Relaxed structures from a DFT study of Ta on Ge's site in Ge4SeS3 (P-1)

They can include metastable forms and reference structures, such as a clean host or a free molecule. Learned potentials proposed many of the starting structures, and made any amorphous part.

A periodic cell (Ge31S24Se8Ta, charge -3, atomic moments summing to 1.3 μB), relaxed in r2SCAN+rVV10 with forces of up to 0.11 eV/Å left:
64
Lattice="2.3529 -11.3034 -0.0003 -11.5463 -0.0593 -0.0006 -3.515 2.8268 -10.6645" pbc="T T T"
Ge -6.31 -7.132 -9.75
Ge -4.666 -4.979 -9.685
Ge -1.031 -7.451 -9.407
Ge -7.995 -1.841 -9.375
Ge -2.429 -1.715 -9.399
Ge -11.521 1.076 -9.356
Ge -10.28 -4.674 -9.331
Ge -5.597 0.864 -9.327
S -9.305 -7.872 -9.151
S -12.681 -5.073 -9.097
S -6.995 -4.924 -9.078
S -10.411 -2.242 -9.087
S -4.768 -1.963 -9.111
S -8.017 0.589 -9.085
S -3.337 -7.985 -9.029
S -13.913 0.646 -9.012
S -3.993 -5.14 -7.083
S -9.766 -5.068 -6.978
S -10.961 0.633 -7.019
Se -6.294 -7.819 -6.903
Se -0.568 -7.737 -6.918
Se -7.576 -2.184 -6.868
Se -1.838 -2.124 -6.917
S -5.2 0.631 -6.903
Ge -9.576 -7.483 -6.815
Ge -5.031 -1.811 -6.764
Ge -3.809 -7.481 -6.672
Ge -7.376 -4.733 -6.696
Ge -1.692 -4.685 -6.735
Ge -10.851 -1.77 -6.741
Ge -8.547 1.011 -6.696
Ge -2.824 1.028 -6.624
Ge -4.211 -9.497 -4.176
Ge -1.922 -6.666 -4.137
Ge -11.103 -3.863 -3.995
S -1.858 -9.064 -3.864
Ge -7.623 -6.858 -3.935
Ge -5.341 -3.808 -3.895
Ge -8.902 -1.101 -3.938
Ge -3.185 -0.974 -3.863
Ge -9.891 -9.462 -3.846
Se -10.954 -6.361 -3.767
Se -6.41 -0.723 -3.75
Se -5.137 -6.369 -3.675
Se -12.21 -0.685 -3.653
S -8.742 -3.513 -3.644
S -2.976 -3.4 -3.536
S -7.535 -9.201 -3.41
S -4.244 -9.192 -1.674
S -2.219 -6.595 -1.666
S -8.06 -6.339 -1.571
S -0.044 -3.452 -1.582
S 0.894 -9.028 -1.53
S -5.829 -3.497 -1.544
S -9.271 -0.783 -1.513
S -3.655 -0.401 -1.533
Ta -1.598 -9.198 -1.368
Ge -8.197 -3.944 -1.253
Ge -4.576 -6.825 -1.214
Ge -10.474 -6.706 -1.222
Ge -2.368 -3.874 -1.212
Ge -0.14 -1.051 -1.167
Ge -5.948 -1.022 -1.193
Ge -6.774 -9.752 -0.942

A periodic cell (Ge31S24Se8Ta, charge -2, atomic moments summing to 0.6 μB), relaxed in r2SCAN+rVV10 with forces of up to 0.11 eV/Å left:
64
Lattice="2.3529 -11.3034 -0.0003 -11.5463 -0.0593 -0.0006 -3.515 2.8268 -10.6645" pbc="T T T"
Ge -6.475 -7.085 -9.746
Ge -4.696 -5.043 -9.678
Ge -12.386 -7.569 -9.373
Ge -8.001 -1.796 -9.414
Ge -2.303 -1.791 -9.412
Ge -5.592 0.819 -9.364
Ge -11.504 1.129 -9.381
S -3.28 -8.005 -9.262
Ge -10.23 -4.676 -9.31
S -9.32 -7.837 -9.089
S -7.006 -4.892 -9.097
S -10.378 -2.234 -9.075
S -4.605 -2.168 -9.132
S -13.875 0.597 -9.06
S -8.037 0.602 -9.083
S -12.593 -5.118 -9.043
S -4.005 -5.152 -7.28
Se -6.299 -7.773 -7.189
S -9.752 -5.069 -6.952
S -10.925 0.622 -7.037
S -5.146 0.59 -6.983
Se -7.49 -2.165 -6.928
Se -1.735 -2.173 -6.921
Se -0.609 -7.827 -6.835
Ge -9.595 -7.511 -6.761
Ge -3.827 -7.487 -6.835
Ge -4.937 -1.852 -6.809
Ge -8.554 1.047 -6.756
Ge -7.366 -4.698 -6.678
Ge -1.687 -4.729 -6.743
Ge -10.764 -1.782 -6.735
Ge -2.778 0.943 -6.695
Ge -11.165 -3.873 -3.951
Ge -5.379 -3.82 -3.984
Ge -8.87 -1.06 -3.956
Ge -7.754 -6.707 -3.943
Ge -3.173 -1.04 -3.918
Ge -3.913 -9.473 -3.806
Ge -10.02 -9.449 -3.844
Ge -1.928 -6.915 -3.751
Se -5.23 -6.348 -3.795
S -7.617 -9.106 -3.679
S -8.779 -3.476 -3.666
S -3 -3.449 -3.689
Se -12.193 -0.686 -3.713
Se -6.36 -0.707 -3.667
Se -10.991 -6.387 -3.638
S -1.651 -9.212 -2.975
S -4.733 -9.094 -1.592
S -8.077 -6.267 -1.568
S -5.849 -3.537 -1.609
S -0.082 -3.453 -1.594
S -9.288 -0.632 -1.6
S -2.429 -6.2 -1.532
S -3.493 -0.85 -1.468
S 1.318 -9.07 -1.415
Ge -7.076 -9.5 -1.307
Ge -4.794 -6.654 -1.283
Ge -8.222 -3.871 -1.3
Ge -2.508 -3.791 -1.297
Ge -11.654 -1.095 -1.253
Ge -5.861 -1.113 -1.158
Ge -10.449 -6.755 -1.13
Ta -0.869 -9.859 -0.602

A periodic cell (Ge31S24Se8Ta, atomic moments summing to 0.6 μB), relaxed in r2SCAN+rVV10:
64
Lattice="2.3529 -11.3034 -0.0003 -11.5463 -0.0593 -0.0006 -3.515 2.8268 -10.6645" pbc="T T T"
Ge -6.589 -7.134 -9.71
Ge -4.691 -4.878 -9.606
Ge -8.044 -1.794 -9.421
Ge -2.307 -1.775 -9.432
Ge -5.642 0.842 -9.384
Ge -11.552 1.134 -9.403
Ge -12.303 -7.543 -9.338
Ge -10.24 -4.63 -9.327
S -3.361 -7.99 -9.224
S -4.642 -2.199 -9.16
S -9.465 -7.797 -9.11
S -12.587 -5.116 -9.05
S -7.008 -4.895 -9.134
S -10.414 -2.206 -9.085
S -13.907 0.591 -9.07
S -8.072 0.606 -9.104
S -4.026 -5.107 -7.276
Se -6.386 -7.759 -7.21
S -10.97 0.652 -7.053
S -9.768 -5.043 -6.966
S -5.181 0.595 -7.011
Se -7.526 -2.151 -6.933
Se -1.771 -2.17 -6.942
Se -0.653 -7.822 -6.811
Ge -3.899 -7.448 -6.823
Ge -4.992 -1.834 -6.806
Ge -8.599 1.045 -6.778
Ge -9.639 -7.471 -6.742
Ge -7.394 -4.673 -6.686
Ge -1.676 -4.711 -6.747
Ge -10.807 -1.756 -6.744
Ge -2.809 0.945 -6.701
Ge -7.729 -6.714 -3.953
Ge -11.131 -3.885 -3.967
Ge -5.348 -3.828 -3.976
Ge -8.854 -1.067 -3.965
Ge -9.95 -9.513 -3.869
Ge -3.114 -1.069 -3.907
Ge -3.915 -9.507 -3.799
Ge -1.888 -6.93 -3.763
Se -5.208 -6.36 -3.805
S -7.574 -9.119 -3.661
Se -10.962 -6.405 -3.656
S -8.75 -3.479 -3.682
S -2.965 -3.482 -3.673
Se -12.141 -0.731 -3.707
Se -6.339 -0.723 -3.681
S -1.646 -9.231 -2.99
S -4.681 -9.118 -1.553
S -8.062 -6.261 -1.58
S -5.829 -3.532 -1.603
S -0.04 -3.48 -1.597
S -9.252 -0.66 -1.59
S -2.385 -6.254 -1.523
S -3.487 -0.801 -1.458
S 1.282 -9.022 -1.425
Ge -7.03 -9.537 -1.296
Ge -4.767 -6.672 -1.286
Ge -8.211 -3.861 -1.316
Ge -2.456 -3.846 -1.299
Ge -11.61 -1.133 -1.226
Ge -5.873 -1.139 -1.171
Ge -10.406 -6.682 -1.149
Ta -0.808 -9.844 -0.623

A periodic cell (Ge31S24Se8Ta, atomic moments summing to 1.8 μB), relaxed in r2SCAN+rVV10 with forces of up to 0.12 eV/Å left:
64
Lattice="2.3529 -11.3034 -0.0003 -11.5463 -0.0593 -0.0006 -3.515 2.8268 -10.6645" pbc="T T T"
Ge -6.767 -7.227 -9.558
Ge -12.501 -7.467 -9.504
Ge -4.685 -4.704 -9.495
Ge -13.743 -1.888 -9.47
Ge -8.029 -1.782 -9.453
Ge -5.664 0.912 -9.456
Ge -10.268 -4.637 -9.365
Ge -11.386 1 -9.431
S -9.105 -7.856 -9.182
S -3.365 -7.899 -9.228
S -4.593 -2.285 -9.18
S -12.647 -5.064 -9.082
S -10.4 -2.216 -9.094
S -13.795 0.561 -9.15
S -8.066 0.635 -9.108
S -7.022 -4.911 -9.033
S -4.01 -5.072 -7.21
Se -6.293 -7.771 -7.119
S -10.908 0.625 -7.055
S -5.104 0.585 -7.098
Se -0.506 -7.837 -6.995
S -9.795 -5.053 -6.999
Se -1.75 -2.159 -6.954
Se -7.524 -2.106 -6.946
Ge -9.543 -7.471 -6.782
Ge -3.814 -7.432 -6.81
Ge -4.985 -1.824 -6.787
Ge -2.718 0.938 -6.799
Ge -8.533 1.005 -6.755
Ge -1.645 -4.692 -6.744
Ge -10.778 -1.783 -6.733
Ge -7.442 -4.623 -6.631
Ge -7.781 -6.72 -3.958
Ge -11.147 -3.903 -3.968
Ge -5.367 -3.814 -3.986
Ge -8.876 -1.059 -3.956
Ge -10.031 -9.502 -3.879
Ge -3.139 -1.036 -3.89
Ge -3.977 -9.464 -3.832
Ge -1.941 -6.915 -3.8
Se -5.249 -6.348 -3.822
S -7.645 -9.116 -3.688
Se -10.994 -6.435 -3.694
S -8.763 -3.482 -3.687
S -2.987 -3.454 -3.686
Se -12.166 -0.735 -3.74
Se -6.353 -0.697 -3.705
S -1.734 -9.184 -2.978
S -4.763 -9.086 -1.599
S -8.091 -6.301 -1.591
S -2.42 -6.23 -1.553
S -5.843 -3.532 -1.617
S -0.063 -3.482 -1.613
S -9.279 -0.657 -1.603
S 1.22 -9.106 -1.455
S -3.483 -0.777 -1.455
Ge -7.107 -9.528 -1.322
Ge -4.811 -6.655 -1.323
Ge -8.228 -3.891 -1.333
Ge -2.482 -3.828 -1.324
Ge -11.639 -1.128 -1.268
Ge -10.461 -6.763 -1.209
Ge -5.864 -1.119 -1.226
Ta -1.016 -9.756 -0.577

A periodic cell (Ge31S24Se8Ta, charge +2, atomic moments summing to 0.7 μB), relaxed in r2SCAN+rVV10 with forces of up to 0.10 eV/Å left:
64
Lattice="2.3529 -11.3034 -0.0003 -11.5463 -0.0593 -0.0006 -3.515 2.8268 -10.6645" pbc="T T T"
Ge -5.905 1.057 -9.695
Ge -12.62 -7.385 -9.535
Ge -6.889 -7.234 -9.488
Ge -8.102 -1.758 -9.464
S -3.544 -7.751 -9.394
Ge -4.692 -4.696 -9.359
Ge -10.296 -4.586 -9.382
Ge -13.699 -1.869 -9.436
Ge -11.437 1.023 -9.417
S -9.201 -7.804 -9.189
S -4.582 -2.342 -9.218
S -13.826 0.58 -9.154
S -12.688 -5.008 -9.092
S -10.458 -2.182 -9.091
S -8.201 0.676 -9.144
S -7.027 -4.901 -8.985
S -5.202 0.655 -7.322
Se -6.398 -7.757 -7.074
S -4.012 -5.044 -7.129
Se -0.622 -7.807 -7.04
S -9.843 -5.002 -7.012
Se -7.572 -2.061 -6.959
S -10.969 0.648 -7.033
Ge -3.898 -7.424 -6.902
Se -1.781 -2.143 -6.914
Ge -9.645 -7.415 -6.789
Ge -5.067 -1.697 -6.828
Ge -8.593 1.017 -6.753
Ge -2.854 0.97 -6.84
Ge -1.609 -4.665 -6.727
Ge -10.812 -1.755 -6.713
Ge -7.494 -4.57 -6.571
Ge -9.967 -9.551 -3.954
Ge -4.042 -9.563 -3.978
Ge -7.636 -6.734 -3.955
Ge -11.125 -3.889 -3.979
Ge -8.906 -1.089 -3.987
Ge -1.793 -6.978 -3.89
Ge -5.181 -3.868 -3.913
Se -10.871 -6.42 -3.764
Se -5.085 -6.399 -3.767
Ge -3.083 -1.162 -3.799
Se -6.382 -0.754 -3.769
S -7.594 -9.15 -3.672
S -8.746 -3.487 -3.698
Se -12.153 -0.752 -3.67
S -1.679 -9.351 -3.38
S -2.847 -3.555 -3.426
S -4.68 -9.22 -1.645
S -8.004 -6.283 -1.598
S -5.804 -3.491 -1.595
S -9.259 -0.672 -1.599
S 1.083 -8.99 -1.529
S -2.114 -6.893 -1.456
S 0.065 -3.501 -1.548
S -3.581 -0.547 -1.419
Ge -7.054 -9.574 -1.32
Ge -4.598 -6.848 -1.288
Ge -10.366 -6.62 -1.254
Ge -8.169 -3.869 -1.336
Ge -5.951 -1.093 -1.254
Ge -11.584 -1.146 -1.187
Ge -2.199 -4.035 -1.044
Ta -1.17 -9.379 -0.893

A periodic cell (Ge31S24Se8Ta, charge +3), relaxed in r2SCAN+rVV10:
64
Lattice="2.3529 -11.3034 -0.0003 -11.5463 -0.0593 -0.0006 -3.515 2.8268 -10.6645" pbc="T T T"
Ge -12.623 -7.376 -9.492
Ge -6.846 -7.206 -9.522
Ge -13.773 -1.836 -9.491
Ge -10.33 -4.611 -9.361
Ge -4.728 -4.625 -9.44
Ge -8.056 -1.76 -9.448
Ge -11.421 1.008 -9.42
Ge -5.738 1.034 -9.45
S -9.142 -7.852 -9.212
S -3.49 -7.797 -9.19
S -4.619 -2.243 -9.205
S -13.811 0.602 -9.174
S -10.423 -2.196 -9.054
S -8.115 0.666 -9.089
S -12.712 -4.995 -9.038
S -7.054 -4.891 -9.046
S -4.085 -4.951 -7.153
Se -6.397 -7.749 -7.1
S -5.156 0.661 -7.112
Se -0.572 -7.809 -7.004
S -9.815 -5.056 -7
Se -7.52 -2.095 -6.951
Se -1.737 -2.143 -6.911
S -10.87 0.601 -6.948
Ge -9.613 -7.444 -6.801
Ge -5.013 -1.747 -6.805
Ge -2.796 1.001 -6.839
Ge -1.69 -4.686 -6.684
Ge -10.73 -1.856 -6.669
Ge -8.443 1.034 -6.725
Ge -3.973 -7.283 -6.649
Ge -7.454 -4.621 -6.617
Ge -9.556 -9.797 -4.726
Ge -2.777 -1.281 -4.442
Ge -7.736 -6.764 -4.007
Ge -11.041 -3.957 -3.991
Ge -5.277 -3.802 -4.048
Ge -8.771 -1.121 -3.991
Ge -4.056 -9.457 -3.765
S -7.44 -9.172 -3.789
Se -5.213 -6.331 -3.843
S -2.85 -3.598 -3.782
Se -11.931 -0.872 -3.802
Ge -1.899 -6.817 -3.74
Se -10.94 -6.538 -3.698
S -8.655 -3.539 -3.718
Se -6.235 -0.664 -3.721
S -1.828 -9.095 -2.866
S -5.738 -3.507 -1.657
S -8.041 -6.35 -1.618
S 0.05 -3.542 -1.613
S -9.149 -0.713 -1.617
S -4.782 -9.076 -1.521
S -2.39 -6.172 -1.493
S -3.382 -0.72 -1.486
Ge -7.112 -9.589 -1.367
S 1.19 -9.14 -1.415
Ge -8.131 -3.915 -1.376
Ge -2.4 -3.78 -1.377
Ge -4.8 -6.618 -1.311
Ge -5.888 -1.131 -1.276
Ge -10.399 -6.661 -1.235
Ge -11.494 -1.193 -1.246
Ta -0.846 -9.864 -0.793

A periodic cell (Ge31S24Se8Ta, charge +3), relaxed in r2SCAN+rVV10:
64
Lattice="2.3529 -11.3034 -0.0003 -11.5463 -0.0593 -0.0006 -3.515 2.8268 -10.6645" pbc="T T T"
Ge -12.739 -7.177 -9.791
Ge -5.791 1.067 -9.505
S -3.562 -7.722 -9.39
Ge -4.744 -4.6 -9.385
Ge -10.352 -4.543 -9.351
Ge -8.112 -1.756 -9.437
Ge -2.271 -1.783 -9.431
Ge -11.387 0.951 -9.361
Ge -6.805 -7.261 -9.328
S -9.079 -7.849 -9.189
S -4.683 -2.226 -9.16
S -13.829 0.59 -9.159
S -12.773 -4.89 -9.085
S -8.143 0.672 -9.107
S -10.479 -2.146 -9.047
S -7.049 -4.929 -8.946
Se -0.609 -7.754 -7.299
S -5.19 0.699 -7.16
S -4.069 -4.992 -7.123
Se -6.323 -7.781 -6.956
S -9.892 -4.99 -6.996
S -10.938 0.66 -6.981
Ge -3.839 -7.366 -6.878
Se -7.59 -2.085 -6.928
Se -1.807 -2.089 -6.861
Ge -2.818 1.078 -6.861
Ge -9.702 -7.394 -6.804
Ge -5.083 -1.705 -6.785
Ge -1.692 -4.645 -6.691
Ge -10.806 -1.736 -6.662
Ge -8.549 0.971 -6.72
Ge -7.548 -4.599 -6.526
Ge -2.95 -1.231 -4.312
Ge -5.328 -3.943 -3.97
Ge -11.11 -3.83 -3.993
Ge -8.87 -1.06 -3.989
Ge -1.844 -6.805 -3.938
Ge -9.934 -9.519 -3.773
Ge -3.876 -9.538 -3.837
Ge -7.692 -6.85 -3.848
Se -10.929 -6.372 -3.777
Se -5.17 -6.478 -3.693
S -2.921 -3.567 -3.726
S -8.741 -3.475 -3.696
Se -6.328 -0.758 -3.744
Se -12.14 -0.722 -3.629
S -7.563 -9.203 -3.356
S -1.513 -9.212 -3.427
S -2.238 -6.235 -1.593
S -5.83 -3.57 -1.607
S -0.014 -3.492 -1.585
S -8.133 -6.3 -1.538
S -9.248 -0.74 -1.543
S -3.659 -0.609 -1.505
S -3.932 -9.191 -1.416
S 0.886 -8.992 -1.386
Ge -2.404 -3.831 -1.352
Ge -10.512 -6.561 -1.255
Ge -8.225 -3.898 -1.33
Ge -6.082 -1.203 -1.261
Ge -4.548 -6.769 -1.218
Ge -11.593 -1.188 -1.127
Ge -6.946 -9.739 -1.008
Ta -1.444 -9.708 -0.968

A periodic cell (Ge31S24Se8Ta, charge +2, atomic moments summing to 0.7 μB), relaxed in r2SCAN+rVV10 with forces of up to 0.19 eV/Å left:
64
Lattice="2.3529 -11.3034 -0.0003 -11.5463 -0.0593 -0.0006 -3.515 2.8268 -10.6645" pbc="T T T"
Ge -12.678 -7.284 -9.757
Ge -5.838 1.047 -9.661
Ge -13.715 -1.903 -9.469
Ge -8.089 -1.787 -9.489
S -3.543 -7.745 -9.44
Ge -6.818 -7.255 -9.423
Ge -4.731 -4.686 -9.398
Ge -10.322 -4.58 -9.407
Ge -11.38 0.94 -9.42
S -9.095 -7.857 -9.238
S -4.61 -2.339 -9.225
S -13.797 0.549 -9.192
S -8.158 0.645 -9.156
S -12.733 -4.955 -9.133
S -10.454 -2.183 -9.11
S -7.044 -4.934 -8.972
S -5.17 0.645 -7.296
Se -0.601 -7.801 -7.236
S -4.027 -5.057 -7.167
Se -6.329 -7.8 -7.044
Ge -3.832 -7.436 -6.953
S -9.88 -5.005 -7.036
Se -7.57 -2.091 -6.976
S -10.939 0.629 -7.029
Se -1.786 -2.135 -6.934
Ge -2.81 1.001 -6.891
Ge -9.677 -7.413 -6.832
Ge -1.634 -4.662 -6.757
Ge -5.052 -1.73 -6.837
Ge -8.553 0.956 -6.765
Ge -10.815 -1.775 -6.724
Ge -7.539 -4.594 -6.552
Ge -3.922 -9.591 -4.007
Ge -1.787 -6.915 -4.004
Ge -11.119 -3.881 -4.026
Ge -5.232 -3.943 -3.953
Ge -8.881 -1.105 -4.013
Ge -7.614 -6.866 -3.919
Ge -3.078 -1.134 -3.851
Ge -9.881 -9.547 -3.831
Se -5.093 -6.475 -3.764
Se -10.877 -6.415 -3.836
Se -6.347 -0.799 -3.822
S -8.74 -3.517 -3.736
Se -12.147 -0.755 -3.647
S -1.566 -9.286 -3.468
S -7.486 -9.227 -3.486
S -2.878 -3.557 -3.541
S -4.223 -9.271 -1.589
S -2.125 -6.615 -1.585
S -8.054 -6.329 -1.603
S -5.815 -3.564 -1.631
S 0.042 -3.529 -1.603
S -9.198 -0.773 -1.589
S 0.978 -9.004 -1.465
S -3.646 -0.586 -1.467
Ge -8.192 -3.927 -1.37
Ge -4.53 -6.864 -1.296
Ge -10.435 -6.641 -1.311
Ge -5.989 -1.171 -1.308
Ge -2.265 -4.033 -1.199
Ge -11.558 -1.188 -1.177
Ge -6.81 -9.733 -1.128
Ta -1.407 -9.48 -0.931

A periodic cell (Ge31S24Se8Ta, charge +2, atomic moments summing to 0.7 μB), relaxed in r2SCAN+rVV10 with forces of up to 0.12 eV/Å left:
64
Lattice="2.3529 -11.3034 -0.0003 -11.5463 -0.0593 -0.0006 -3.515 2.8268 -10.6645" pbc="T T T"
Ge -12.69 -7.242 -9.765
Ge -5.78 1.034 -9.534
S -3.536 -7.746 -9.397
Ge -6.804 -7.265 -9.382
Ge -10.334 -4.572 -9.368
Ge -4.738 -4.645 -9.4
Ge -8.077 -1.783 -9.445
Ge -2.214 -1.813 -9.446
Ge -11.388 0.942 -9.383
S -9.082 -7.86 -9.203
S -4.646 -2.283 -9.173
S -13.814 0.571 -9.156
S -12.748 -4.928 -9.097
S -10.446 -2.174 -9.078
S -8.128 0.645 -9.109
S -7.047 -4.936 -8.958
Se -0.601 -7.778 -7.241
S -5.167 0.667 -7.18
S -4.05 -5.023 -7.149
Se -6.323 -7.797 -7.001
S -9.88 -5.002 -7.004
S -10.934 0.64 -6.998
Ge -3.835 -7.398 -6.907
Se -7.567 -2.098 -6.934
Se -1.792 -2.109 -6.917
Ge -9.686 -7.409 -6.807
Ge -5.046 -1.733 -6.782
Ge -2.792 1.038 -6.844
Ge -1.669 -4.638 -6.722
Ge -10.818 -1.766 -6.696
Ge -8.547 0.959 -6.728
Ge -7.537 -4.606 -6.539
Ge -1.823 -6.854 -3.951
Ge -11.123 -3.856 -3.999
Ge -8.878 -1.091 -3.982
Ge -3.897 -9.562 -3.912
Ge -7.656 -6.866 -3.872
Ge -5.311 -3.932 -3.948
Ge -3.093 -1.089 -3.894
Ge -9.888 -9.527 -3.797
Se -10.918 -6.39 -3.784
Se -6.35 -0.781 -3.76
Se -5.142 -6.466 -3.722
S -8.748 -3.508 -3.7
S -2.934 -3.505 -3.625
Se -12.161 -0.737 -3.646
S -7.496 -9.22 -3.422
S -1.543 -9.233 -3.393
S -8.106 -6.328 -1.558
S -2.22 -6.345 -1.588
S -5.836 -3.583 -1.605
S -0.01 -3.498 -1.595
S -9.221 -0.767 -1.555
S -4.093 -9.227 -1.495
S -3.65 -0.637 -1.46
S 0.966 -9.02 -1.426
Ge -10.487 -6.642 -1.258
Ge -8.222 -3.926 -1.333
Ge -2.373 -3.909 -1.285
Ge -5.996 -1.2 -1.258
Ge -4.563 -6.816 -1.242
Ge -11.588 -1.172 -1.173
Ge -6.828 -9.741 -1.067
Ta -1.414 -9.604 -0.891

A periodic cell (Ge31S24Se8Ta, charge +1, atomic moments summing to 1.3 μB), relaxed in r2SCAN+rVV10 with forces of up to 0.14 eV/Å left:
64
Lattice="2.3529 -11.3034 -0.0003 -11.5463 -0.0593 -0.0006 -3.515 2.8268 -10.6645" pbc="T T T"
Ge -12.69 -7.272 -9.779
Ge -4.749 -4.625 -9.463
Ge -2.246 -1.792 -9.457
Ge -5.742 0.972 -9.521
S -3.531 -7.796 -9.39
Ge -6.796 -7.271 -9.367
Ge -10.336 -4.593 -9.367
Ge -8.066 -1.804 -9.441
Ge -11.391 0.945 -9.392
S -9.078 -7.869 -9.191
S -4.669 -2.231 -9.171
S -12.747 -4.944 -9.111
S -10.439 -2.192 -9.086
S -13.814 0.586 -9.145
S -8.105 0.621 -9.116
S -7.067 -4.933 -8.957
Se -0.604 -7.774 -7.209
S -4.062 -5.024 -7.19
S -5.16 0.66 -7.141
Se -6.316 -7.81 -6.992
S -9.89 -5.01 -6.996
S -10.92 0.628 -7.01
Ge -3.824 -7.397 -6.926
Se -7.567 -2.109 -6.929
Se -1.793 -2.106 -6.94
Ge -9.694 -7.415 -6.789
Ge -5.032 -1.754 -6.783
Ge -2.787 1.041 -6.821
Ge -1.692 -4.64 -6.744
Ge -10.819 -1.78 -6.709
Ge -8.535 0.943 -6.74
Ge -7.537 -4.618 -6.552
Ge -11.147 -3.865 -3.993
Ge -5.362 -3.914 -3.963
Ge -8.877 -1.085 -3.968
Ge -3.874 -9.535 -3.873
Ge -7.687 -6.869 -3.872
Ge -1.863 -6.838 -3.941
Ge -3.16 -1.039 -3.921
Ge -9.892 -9.52 -3.763
Se -6.346 -0.772 -3.754
Se -5.183 -6.453 -3.744
Se -10.949 -6.39 -3.749
S -8.769 -3.507 -3.693
S -2.994 -3.46 -3.679
Se -12.179 -0.726 -3.69
S -7.488 -9.214 -3.424
S -1.559 -9.184 -3.32
S -8.131 -6.328 -1.555
S -2.302 -6.23 -1.617
S -5.855 -3.596 -1.613
S -0.063 -3.475 -1.612
S -9.231 -0.767 -1.557
S -4.132 -9.193 -1.469
S -3.594 -0.725 -1.508
S 1.007 -9.07 -1.388
Ge -4.608 -6.764 -1.262
Ge -8.241 -3.923 -1.329
Ge -2.46 -3.831 -1.336
Ge -5.926 -1.191 -1.261
Ge 1.038 -6.639 -1.227
Ge -11.621 -1.147 -1.232
Ge -6.798 -9.73 -1.067
Ta -1.402 -9.676 -0.794

A periodic cell (Ge31S24Se8Ta, charge -3), relaxed in r2SCAN+rVV10 with forces of up to 0.14 eV/Å left:
64
Lattice="2.3529 -11.3034 -0.0003 -11.5463 -0.0593 -0.0006 -3.515 2.8268 -10.6645" pbc="T T T"
Ge -5.711 0.297 -10.22
Ge -6.498 -7.128 -9.658
Ge -12.491 -7.439 -9.515
Ge -2.41 -1.631 -9.453
S -3.294 -7.742 -9.431
Ge -8.034 -1.989 -9.411
Ge -11.487 1.083 -9.411
Ge -4.623 -4.906 -9.341
Ge -10.252 -4.689 -9.335
S -7.995 0.415 -9.312
S -4.794 -1.888 -9.158
S -9.15 -7.873 -9.106
S -12.627 -5.026 -9.086
S -10.422 -2.284 -9.101
S -13.865 0.697 -9.047
S -6.994 -4.905 -8.897
Se -6.207 -7.859 -7.235
S -10.795 0.58 -7.111
Ge -3.696 -7.571 -7.039
S -9.77 -5.07 -6.952
S -3.971 -5.145 -7.022
Se -1.824 -2.1 -6.993
Ge -8.364 0.917 -6.968
Se -0.614 -7.728 -6.946
Se -7.584 -2.103 -6.871
Ge -9.608 -7.516 -6.793
Ge -10.816 -1.799 -6.763
S -5.137 0.707 -6.843
Ge -1.628 -4.641 -6.734
Ge -5.012 -1.634 -6.729
Ge -2.822 1.046 -6.645
Ge -7.42 -4.637 -6.546
Ge -3.937 -9.549 -4.05
Ge -10.026 -9.385 -3.966
Ge -11.108 -3.9 -4.03
Ge -5.362 -3.855 -3.959
Ge -8.893 -1.088 -3.994
Ge -7.653 -6.712 -3.916
Ge -3.284 -0.841 -3.93
Se -12.271 -0.628 -3.799
S -7.632 -9.109 -3.727
Se -10.947 -6.388 -3.665
Se -5.105 -6.389 -3.684
S -8.752 -3.487 -3.68
S -3.064 -3.252 -3.686
Se -6.396 -0.772 -3.695
Ge -1.938 -6.755 -3.453
S -1.672 -9.317 -3.329
S -4.786 -9.277 -1.712
S -0.087 -3.419 -1.706
S -8.045 -6.29 -1.556
Ge -2.379 -4.228 -1.62
S -5.837 -3.54 -1.596
S -9.345 -0.665 -1.646
S 1.202 -9.049 -1.514
S -3.561 -0.658 -1.49
Ge -7.1 -9.543 -1.345
Ge -8.2 -3.889 -1.298
Ge -0.17 -0.996 -1.339
Ge -4.567 -6.968 -1.187
Ge -10.421 -6.735 -1.164
Ge -5.885 -1.102 -1.165
S -2.059 -7.298 -1.147
Ta -1.108 -9.595 -0.711

A periodic cell (Ge31S24Se8Ta, charge +1, atomic moments summing to 1.3 μB), relaxed in r2SCAN+rVV10 with forces of up to 0.17 eV/Å left:
64
Lattice="2.3529 -11.3034 -0.0003 -11.5463 -0.0593 -0.0006 -3.515 2.8268 -10.6645" pbc="T T T"
Ge -5.877 1.056 -9.688
Ge -12.579 -7.39 -9.59
Ge -6.867 -7.196 -9.543
Ge -8.088 -1.76 -9.469
S -3.49 -7.751 -9.393
Ge -4.689 -4.686 -9.35
Ge -10.286 -4.597 -9.378
Ge -13.696 -1.874 -9.444
Ge -11.428 1.027 -9.421
S -9.171 -7.809 -9.187
S -4.578 -2.327 -9.2
S -12.676 -5.013 -9.1
S -10.443 -2.187 -9.093
S -13.818 0.568 -9.143
S -8.188 0.674 -9.145
S -7.038 -4.875 -8.966
S -5.193 0.657 -7.292
Se -0.602 -7.811 -7.052
Se -6.372 -7.746 -7.116
S -4.005 -5.049 -7.121
S -9.841 -5.004 -7.002
Se -7.566 -2.052 -6.953
S -10.953 0.649 -7.043
Ge -3.874 -7.436 -6.928
Se -1.764 -2.151 -6.919
Ge -9.635 -7.43 -6.788
Ge -5.058 -1.692 -6.808
Ge -8.578 1.031 -6.765
Ge -2.842 0.975 -6.823
Ge -1.601 -4.676 -6.735
Ge -10.799 -1.755 -6.714
Ge -7.496 -4.565 -6.565
Ge -4.024 -9.549 -3.98
Ge -7.653 -6.728 -3.955
Ge -11.137 -3.89 -3.973
Ge -8.907 -1.083 -3.982
Ge -10.011 -9.492 -3.929
Ge -1.821 -7 -3.86
Ge -5.197 -3.866 -3.92
Se -10.896 -6.416 -3.757
Se -5.108 -6.388 -3.778
Ge -3.093 -1.162 -3.772
Se -6.387 -0.747 -3.763
S -7.618 -9.136 -3.691
S -8.754 -3.487 -3.693
Se -12.172 -0.725 -3.683
S -2.857 -3.577 -3.446
S -1.687 -9.345 -3.329
S -4.73 -9.199 -1.672
S -8.018 -6.289 -1.601
S -5.816 -3.495 -1.596
S 0.053 -3.503 -1.555
S -9.279 -0.659 -1.606
S 1.155 -9.033 -1.518
S -2.17 -6.835 -1.447
S -3.564 -0.598 -1.398
Ge -7.083 -9.547 -1.343
Ge -4.641 -6.836 -1.291
Ge -10.386 -6.71 -1.262
Ge -8.181 -3.884 -1.334
Ge -5.934 -1.09 -1.254
Ge -11.608 -1.139 -1.218
Ge -2.219 -4.073 -1.075
Ta -1.175 -9.423 -0.798
